Crystal	Symmetry	System	Theory	Calculated band gap [eV]
La6SbPSe4	#12	with the lattice vectors of La6AsPSe4	DFT-r2SCAN	0.00